First-principles data

Formula	System	Theory	Remark	Result
reaction Ir(EtCp)(cod)* → Ir(cyclo[CH2CH2CHCHCH2CHCHCH])(EtCp)* + H* on Ir(100)	cod: 1,5-cyclooctadiene	rev-vdW-DF2	this method missed its lab check	activation energy (Ea) relative to the adsorbed reactant state 0.54 eV; apparent activation energy relative to the gas-phase reactant -1.26 eV
HCOOH* dissociation into HCO* and OH* on Rh(211) with 2.8 preadsorbed CH2CHCH2 per nm²	1.07 nm² surface supercell	r²SCAN+rVV10//rev-vdW-DF2	the same calculation in rev-vdW-DF2 missed its lab check on clean surfaces' barriers; the layer rearranges into a higher form than its reference, and a lower one may exist; the slab's lower magnetic state isn't used	activation energy (Ea) relative to the adsorbed reactant state 0.52 eV; transition-state destabilisation relative to the clean surface, both energies referenced to the gas (positive = less stable) 0.31 eV